Calculated properties

[B2GP-PLYP-D3(BJ)//ωB97X-D3(BJ)] EI fragmentation LaH2(OH) + e⁻ → [OH]⁺ + LaH2 + 2e⁻ (gas phase) (remark: not checked against measurements): thermochemical threshold energy at 0 K = 18.34 eV